Calculated properties

We ran r2SCAN on the (101) surface of Mn5B6 in Cmmm and found that its specific surface energy is 2.40 J/m^2. When iridium(111)/tantalum pentoxide (111) (B-type pentoxide type) is calculated with r2SCAN+rVV10 with HSE06 band edges, the electron injection barrier is 1.55 eV. We ran r2SCAN+rVV10 on zinc-blende zinc telluride (110) on tetragonal lanthanum copper oxyselenide (100) and found that its W_sep is 0.465 J/m^2, its shortest nearest-neighbor distance across the interface is 2.53 Å and its interfacial dipole energy is 0.819 eV. We ran r2SCAN+rVV10 on B2 VTc(100) on cubic RbHgF3(100) (remark: this method failed a lab check: work of separation) and found that its W_sep is 4.33 J/m^2. When P-4m2 InGaAs2(100) [zincblende (110)] on P-4m2 AlInAs2(100) [zincblende (110)] is calculated with r2SCAN+rVV10, the W_sep is 1.73 J/m^2, the shortest nearest-neighbor distance across the interface is 2.45 Å and the interfacial dipole energy is 0.0421 eV. When F-43m InSb(110) on Fd-3m Ge(110) is calculated with r2SCAN+rVV10 with HSE06 band edges, the ΔEv (InSb relative to Ge) is -0.398 eV and the ΔEc (InSb relative to Ge) is -0.980 eV. Experimentally, the interface of Ge with InSb has a valence band offset of 0 eV (in size) and a conduction band offset of 0.5 eV (in size, (110) face, amorphous Ge overlayer, photoemission). When the β′-NbRu(101)/cubic aluminum phosphide (110) interface is calculated with r2SCAN+rVV10 with HSE06 band edges (remark: this method failed a lab check: a barrier's change between two metals on one substrate), the electron injection barrier is 0.268 eV and the hole injection barrier is 2.00 eV. We ran r2SCAN+rVV10 on P-3m1 Ta2C(10-10) on P63mc InN(10-10), fit 2 and found that its shortest nearest-neighbor distance across the interface is 2.00 Å and its interfacial dipole energy is -0.173 eV. We ran r2SCAN+rVV10 on R-3m NaYS2(0001) on R-3m NaHoS2(0001), fit 3 and found that its W_sep is 1.40 J/m^2, its shortest nearest-neighbor distance across the interface is 2.88 Å and its interfacial dipole energy is -0.0405 eV. We ran r2SCAN on Ho2Pt3Al9 in Cmcm (remark: 4f moments left out) and found that its maximum local magnetic moment is 0.13 μB, its magnetic polarization J is 0.05 T and its unsigned degree of spin polarisation at EF is 60 %. When the junction between HgxCd1−xTe (x = 0.6875) and HgxMg1−xTe (x = 0.5625) on a (001) CdTe substrate is calculated with HSE06 with spin–orbit coupling, the ΔEc (Hg0.5625Mg0.4375Te relative to Hg0.6875Cd0.3125Te) is 0.546 eV, the ΔEv (Hg0.6875Cd0.3125Te relative to Hg0.5625Mg0.4375Te) is 0.317 eV, the computed band gap Eg of Hg0.6875Cd0.3125Te is 0.105 eV and the computed band gap Eg of Hg0.5625Mg0.4375Te is 0.968 eV. When P4/mcc TaTe4(110) on Fm-3m NaCl(110), fit 2 is calculated with r2SCAN+rVV10, the shortest nearest-neighbor distance across the interface is 3.36 Å and the interfacial dipole energy is -0.0955 eV.